{"compound": "bare RuAl (110) substrate", "system": "surface Ru atom (bonded to 6 Al and 4 Ru, and to Cl and Nb of the adsorbate; 0.2 Å above the adsorbate-free surface's top heavy atom) beside reacted NbCl5 (split into Cl3Nb (on Al and Ru) and 2 × Cl (on Al and Ru)), 1.00 nm⁻² coverage", "method": "RPBE ΔSCF on r²SCAN+rVV10 geometries", "remark": "its lab check passed, but had no case like this; other products may be lower", "Ru 3d5/2 CLS relative to the substrate component [eV]": 0.33}